DFT results

| formula | case | functional | remark | result |
|---|---|---|---|---|
| freestanding anatase (I41/amd) TiO2 (100) slab with 8 cation layers | 2 × (one O → 2 Cl) per face, 2×1 cell, 72 Å² | LDA on r²SCAN+rVV10 geometries | not checked against measurements | surface energy σ (mean of both faces, relative to the crystal and free HCl and H2O at 0 K) 0.36 J/m2; substitution energy per O replaced with 2 Cl, relative to the clean slab, with HCl as reactant and H2O as by-product (negative if exothermic) -1.233 eV; size of the vacuum-level shift from one face to the other 0.00 eV |
| a free-standing (111) film of 5 cation layers cut from non-polar orthorhombic (Pbcn) HfO2 | indexed on a 4.9 × 5.7 × 5.2 Å cell, with 2 H2O taken up on each face per 48 Å² cell | r²SCAN+rVV10 | this method missed its lab check; it may have no barrier to the lower form; only metastable | surface energy σ (mean of both faces, relative to the crystal and free H2O at 0 K) 0.37 J/m2 |
| free-standing (010) slab of polar orthorhombic (Pca21) Hf0.5Zr0.5O2 with 2 cation layers | polar axis along c, alternating Hf and Zr planes, clean surfaces | r²SCAN on r²SCAN+rVV10 geometries | not checked against measurements; it may have no barrier to the lower form; only metastable | surface energy σ (mean of both faces) 1.81 J/m2 |
| a free-standing (010) film of 5 cation layers cut from monoclinic (P21/c) ZrO2 | bare | one-shot HSE06 on r²SCAN+rVV10 orbitals and geometries | not checked against measurements | surface energy σ (mean of both faces) 1.31 J/m2; energy with respect to the bulk monoclinic (P21/c) phase 438.9 meV per cation |